Simulation summary

- TiN(001)–monoclinic HfO₂(010)–TiN(001) sandwich structure, N atom (bonded to 5 Ti at 2.04 to 2.09 Å; 2.7 Å from the defect's centre; 2.2 Å into the electrode from the electrode's outer plane) at Si on Ti's site (0.5 Å outside the electrode's outer plane) in a stack: r2SCAN ΔSCF (remark: atoms' shifts narrowly missed their lab check; one small model of the interface; the stack has a lower, rebuilt form) ΔBE (N 1s, same atom, with defect minus without) -0.47 eV
- amorphous SiO₂ surface at a coverage of 4.1 OH per nm², N atom (in C11H24N3Zr; bonded to 2 C and Zr; N-C 1.44 to 1.45 Å, N-Zr 2.04 Å) of reacted ZrCp(NMe2)3 (turned into C11H24N3Zr (with H from the slab, on O)), coverage 0.69 per nm²: HSE06 ΔSCF on r2SCAN+rVV10 geometries (remark: not checked against measurements; one small patch, and a learned potential made the glass; the surface is metastable, as it has a lower form; other products may be lower) N 1s core-level binding-energy shift relative to N bonded to 2 C and Zr in gaseous ZrCp(NMe2)3, averaged over 3 such atoms 0.16 eV
- hydroxylated (001) face of monoclinic-phase HfO₂ bearing 7.6 bridging OH groups per square nanometer, N atom (in C11H24N3Zr; bonded to H, 2 C and Zr; donating an H bond to O) of reacted ZrCp(NMe2)3 (turned into C11H24N3Zr (with H from the slab, on Hf and O)), coverage 0.95 per nm²: HSE06 ΔSCF on r2SCAN+rVV10 geometries (remark: not checked against measurements; other products may be lower) N 1s core-level binding-energy shift relative to N bonded to 2 C and Zr in gaseous ZrCp(NMe2)3, averaged over 3 such atoms 2.42 eV
- GaN capped with Si₃N₄ on its polar surfaces, N atom (bonded to 4 Ga at 1.93 to 1.98 Å; 3.1 Å from the defect's centre; 6.0 Å into the GaN from the interface at the N face (000-1) of GaN) at an N vacancy (charge +1; 6.0 Å into the GaN from the interface at the N face (000-1) of GaN) in a stack: PBEsol ΔSCF on HSE06 geometries (remark: atoms' shifts narrowly missed their lab check; one small model of the interface) ΔBE (N 1s, same atom, with defect minus without) 0.38 eV, ΔEB^initial(N 1s) vs. the same atom without the defect 0.49 eV, final-state contribution to the N 1s core-level shift relative to the same atom without the defect -0.11 eV
- Ge(100)(2×1) with 0.5 ML OH and 0.5 ML H paired on each dimer, with OH confined to one side of the row, N atom (in C11H24HfN3; bonded to H, 2 C and Hf; donating an H bond to O) of reacted HfCp(NMe2)3 (turned into C11H24HfN3 (with H from the slab, on O)), coverage 0.78 per nm²: HSE06 ΔSCF on r2SCAN+rVV10 geometries (remark: not checked against measurements; other products may be lower) N 1s core-level shift (CLS) vs. N bonded to 2 C and Hf in gas-phase CpHf(NMe2)3, averaged over 3 such atoms 1.46 eV